DFT results

crystal & space group & case & theory & remark & result \\
\hline
Y2CuGa & P4/mmm & substitutional Li on the Ga site (Li_Ga), 1 in every 8 substituted & r2SCAN meta-GGA & - & ΔE_sub 1.19 eV \\
BaLa5Sb6 & C2/m & - & GGA-PBEsol & without LO-TO splitting & highest phonon wavenumber at q = 0 (without LO–TO splitting) 147 cm^-1 \\
Ga2BAs3(100) surface & I-4m2 & film 7.5 angstroms in thickness & HISS & - & CBM depth below vacuum 4.18 eV \\
SmAu2Si2(100) surface & I4/mmm & film 6.4 angstroms in thickness & GGA-PBEsol & - & surface energy 1.23 J/m² \\